Simulation summary

According to r2SCAN on HSE06 geometries, F on O's site next to interstitial F in monoclinic HfO2 (P21/c) (charge +1, spin 1/2, on the O site with 3 Hf at a mean 2.08 Å, about C1 symmetry, nucleus: Hf with 6 O at 2.04 to 2.22 Å and 2 F at 2.22 to 2.43 Å, 2.21 Å from the atom with the most spin) (remark: a lower, rearranged state exists; the isotropic part lacks core polarization) has a ¹⁷⁷Hf isotropic hyperfine parameter a_iso of -8.94 MHz and a dipolar ¹⁷⁷Hf hyperfine coupling constant T (A∥ = a_iso + 2T) of 0.91 MHz.